transition-state theory on ωB97M-V//r2SCAN+rVV10 gives the reaction O-H* + Ta(NMe2)5 → O-Ta(NMe2)4* + HNMe2 (Ta(NMe2)5 = pentakis(dimethylamido)tantalum) on amorphous SiO<sub>2</sub> surface with an OH density of 4.1 nm⁻² (A = 1.45 nm², P = 10 Pa) (remark: r2SCAN+rVV10 missed its lab check on sticking probabilities; a lower path may exist; one patch of a glass that a learned potential made; the slab has a lower form) a lg(r<sub>net</sub> / s⁻¹) per site, competing pathways excluded, T = 150 °C of 4.1, a lg(r<sub>net</sub> / s⁻¹) per site, competing pathways excluded, T = 250 °C of 4.1, a lg(r<sub>net</sub> / s⁻¹) per site, competing pathways excluded, T = 350 °C of 4.0 and a lg(r<sub>net</sub> / s⁻¹) per site, competing pathways excluded, T = 450 °C of 3.9.